HSE06 ΔSCF on r2SCAN+rVV10 geometries predicts that a surface O atom (bonded to Ga and 2 Zn; accepting an H bond from O; 2.9 Å below the adsorbate-free surface's top heavy atom) beside intact adsorbed SiMe2(NMe2)2 on OH-terminated amorphous InGaZnO4 (6.9 OH nm⁻²) (surface coverage 0.86 nm⁻²) (remark: its lab check passed, but had no case like this; one small patch, and a learned potential made the glass; the surface is metastable, as it has a lower form; a bond of the surface opens) has an O 1s binding energy (referenced to the vacuum level of the adsorbate-free surface, calibrated to one measured line) of 535.06 eV and a XPS chemical shift of O 1s from the substrate component of 0.52 eV.
r2SCAN+rVV10 gives the etch step (*O)3Si(CH3) + H2O(g) → (*O)2Si(CH3)(OH) + *OH (H2O breaking the Si-O back bond) on a-SiO2 with a surface Si-CH3 concentration of 4.1 × 10¹⁴ cm⁻² (scission of the 1.62 Å bond at the Si with starting bonds Si-O 1.62, 1.64, 1.67 Å and Si-C 1.85 Å, in-plane cell area 1.45 nm²) (remark: may include the release of crowding strain; one patch of a glass that a learned potential made; one site of one small amorphous model) a zero-point term in the energy of reaction, referenced to the separated reactants of 0.09 eV.